DFT results

We ran DFT-r2SCAN on La4In3Sn in I4/mmm (remark: elastically unstable) and found that its calculated density is 6.83 g cm⁻³.
When AlSbTe3 in P21/m is calculated with DFT-HSE06, the theoretical band gap is 0.27 eV.